amorphous Ga-Zn mixed oxide with a molar Ga-to-Zn ratio of 5:1, O atom (neighbours Ga at 1.93 Å (which has 5 O), Ga at 1.94 Å (4 O), Ga at 1.97 Å (3 O), Zn at 2.25 Å (6 O); 2.79 Å from the defect) at an O vacancy holding one H (charge -1; as H on metal; the missing O was bonded to 3 Ga; nearest metals Ga at 1.6 Å, Ga at 1.7 Å, Ga at 2.1 Å, Ga at 3.2 Å and Ga at 3.6 Å) by DFT (r2SCAN) (remark: not checked against measurements; a learned potential made the glass; metals trap two of the electrons; without the cell's charged background, about 0.2 eV higher per unit of positive charge; with the core hole its sign may differ) -> O 1s binding energy shift without final-state effects, relative to the O average in the defect-free film 0.46 eV, O 1s binding energy shift without final-state effects, relative to the same atom in the absence of the defect 0.55 eV